{"formula": "Fe7Co2Al3", "sg": "Cm, #8", "xc": "HSE06", "remark": "doubtful: it includes the strain energy of another functional's geometry", "energy relative to the Immm order with 67% unlike pairs [meV/atom]": -22.86}